crystal & symmetry & system & method & largest shift of a host atom [Å] \\
\hline
ordered MgS$_{0.5}$Te$_{0.5}$ & P3m1 & neutral Mg interstitial, simulation box of 32 atoms & GGA-PBEsol & 0.382 \\
Ta$_2$Si & I4/mcm & neutral interstitial H, simulation box of 24 atoms & DFT-LDA & 0.046 \\
Rb$_4$TiSe$_4$ & P-43m & neutral Rb interstitial, simulation box of 36 atoms & GGA-PBEsol & 0.547 \\
Si$_3$C$_2$ & R-3m & neutral C-on-Si antisite defect (next to 1 C), simulation box of 40 atoms & GGA-PBE & 0.360 \\
MgS & P63mc & neutral Mg interstitial, 64-atom cell & r2SCAN meta-GGA & 0.261 \\
Y$_2$O$_3$ & R-3c & neutral interstitial Li, simulation box of 30 atoms & r2SCAN meta-GGA & 0.344 \\
TaSiC$_2$ & P3m1 & neutral C interstitial, simulation box of 36 atoms & GGA-PBE & 0.338 \\
PtTe$_2$ & P-3m1 & neutral Pt interstitial, simulation box of 27 atoms & PBE+D3(BJ) & 0.209 \\
ordered Ge$_{1.5}$Si$_{1.5}$N$_4$ & P-6 & neutral interstitial H, simulation box of 28 atoms & GGA-PBEsol & 0.163 \\
C15 ZrZn$_2$ & Fd-3m & neutral interstitial H, simulation box of 24 atoms & GGA-PBE & 0.098 \\
ordered LiTa$_{0.5}$Nb$_{0.5}$O$_3$ & R3 & neutral interstitial F, simulation box of 40 atoms & GGA-PBEsol & 0.262 \\
TiNbB$_4$ & P6/mmm & neutral interstitial C, simulation box of 24 atoms & r2SCAN meta-GGA & 0.163 \\
ThRhSi3 & I4mm & neutral Th interstitial, 25-atom cell & r2SCAN meta-GGA & 1.639 \\
GaN & - & neutral N interstitial, simulation box of 36 atoms & GGA-PBEsol & 0.758 \\
LaYNb2O8 & C2 & neutral Cu interstitial, 24-atom cell & GGA-PBE & 0.199 \\
ordered W$_{0.5}$Mo$_{0.5}$Te$_2$ & P-6m2 & neutral Te interstitial, 24-atom simulation cell, -1.5% equibiaxial strain parallel to (0001) & rev-vdW-DF2 & 0.434 \\